Computed values

* NiPd2Cu (space group I4/mmm): r2SCAN net moment 0.34 μB/atom
* LiSbSe2 (space group Cm): r2SCAN net moment 0.00 μB/atom